DFT results

OH- and H-passivated Si(100)-2×1 (one of each per dimer, OH lining one side of the row and H the other), C atom (in C5H9N2, which has no bond to the surface; bonded to 3 H and N; C-N 1.46 Å) of reacted 1,3-dimethylimidazol-2-ylidene (turned into C5H9N2 (with H from the slab, with no bond to the surface)), coverage 0.85 × 10¹⁴ cm⁻² by HSE06 ΔSCF on r2SCAN+rVV10 geometries (remark: other products may be lower) → C 1s core-electron binding energy (CEBE) from the adsorbate-free substrate's vacuum level on a scale anchored to one measured line 291.48 eV
α-cristobalite SiO2(101) with 4.9 single silanols per nm², C atom (in C8H8O2Ru; bonded to H, 2 C and Ru; one of 4 alike) of the adsorbed product of the step Ru(chd)(CO)3 → Ru(chd)(CO)2* + CO (chd = 1,3-cyclohexadiene), coverage 0.61 per nm² by r2SCAN ΔSCF on r2SCAN+rVV10 geometries (remark: its lab check passed, but had no case like this; the product may have lower forms) → C 1s core-electron binding energy (CEBE) from the adsorbate-free substrate's vacuum level on a scale anchored to one measured line 289.81 eV
hydroxylated α-Al₂O₃(0001) (15.3 bridging OH/nm²), C atom (in C7H9Ru; bonded to 3 C and Ru) of the adsorbed product of the step O-H* + Ru(EtCp)2 → O-Ru(EtCp)* + EtCpH, coverage 0.73 × 10¹⁴ cm⁻² by HSE06 ΔSCF on r2SCAN+rVV10 geometries (remark: its lab check passed, but had no case like this; the product may have lower forms) → C 1s core-electron binding energy (CEBE) from the adsorbate-free substrate's vacuum level on a scale anchored to one measured line 289.03 eV
clean AlN(101̄0) surface, C atom (in C2H6Al; bonded to 3 H and Al) of reacted AlMe3 (split into C2H6Al (on Al and N) and CH3 (on Al)), coverage 1.08 × 10¹⁴ cm⁻² by HSE06 ΔSCF on r2SCAN+rVV10 geometries (remark: its lab check passed, but had no case like this; other products may be lower) → C 1s core-electron binding energy (CEBE) from the adsorbate-free substrate's vacuum level on a scale anchored to one measured line 288.68 eV
Mo(110), with half a layer of O in threefold hollows (2×1), C atom (bonded to H and 2 C; one of 2 alike) of intact adsorbed (benzene)(1,3-cyclohexadiene)ruthenium, coverage 0.89 per nm² by RPBE ΔSCF on r2SCAN+rVV10 geometries (remark: its lab check passed, but had no case like this; partly dissociated, with a bond stretched by over 18%; at best metastable, as a reacted form is lower) → C 1s binding energy (referenced to the Fermi level, calibrated to one measured line) 283.81 eV
gaseous pentaethoxotantalum (Ta(OEt)5), C atom (bonded to 3 H and C; one of 5 alike), isolated molecule by HSE06 ΔSCF on r2SCAN+rVV10 geometries (remark: its lab check passed, but lacked some of these elements) → vacuum-referenced C 1s core-level binding energy calibrated against one experimental peak 290.36 eV, shift in C 1s core ionisation energy relative to carbon attached to 4 H in CH₄ gas -0.48 eV
a-HfO₂ (6.7 OH/nm²), C atom (in C4H10Al; bonded to 2 H, C and Al; one of 2 alike) of the adsorbed product of the step O-H* + AlEt3 → O-AlEt2* + C2H6, coverage 0.84 × 10¹⁴ cm⁻² by HSE06 ΔSCF on r2SCAN+rVV10 geometries (remark: its lab check passed, but had no case like this; one small patch, and a learned potential made the glass; the product may have lower forms) → C 1s core-electron binding energy (CEBE) from the adsorbate-free substrate's vacuum level on a scale anchored to one measured line 287.61 eV
Ru(0001), with a quarter layer of O in hcp hollows (2×2), C atom (bonded to 2 H, N and C; one of 2 alike) of intact adsorbed SiMe3(NEt2), coverage 0.99 per nm² by r2SCAN ΔSCF on r2SCAN+rVV10 geometries (remark: its lab check passed, but had no case like this) → C 1s binding energy (referenced to the Fermi level, calibrated to one measured line) 285.27 eV